Calculated properties

GGA-PBEsol run on MnFe2Co3 in Cmmm, (010) surface, 6.0 Å film finished: magnetization M = 2.11 Bohr magnetons per atom
r2SCAN+rVV10 run on (100)-oriented NiFe2W surface in I-4m2, 3.6 Å film finished: magnetization M = 1.36 Bohr magnetons per atom